First-principles data

formula & space group & theory & result \\
\hline
CuMnCl4 & P2/m & HSE06 hybrid DFT & calculated least direct gap 1.43 eV \\
K2TcCl6 & Fm-3m & r2SCAN+rVV10 & field gradient's asymmetry (Cl) 0.01; quadrupole coupling size (Cl) 27.1 MHz; highest NQR line (Cl) 13.5 MHz \\
rhombohedral La$_{8}$Ir$_{3}$PTe$_{4}$ & R$\bar{3}$m, rhombohedral & r2SCAN+rVV10 & energy of formation -1.43 eV/atom \\
tetragonal BaMgGaSn$_{2}$ & I$\bar{4}$m2, tetragonal & r2SCAN meta-GGA & absorption of a small sphere in water (400 to 700 nm) 13 μm²/μm³; absorption of a small sphere in water (700 to 1350 nm) 5.4 μm²/μm³ \\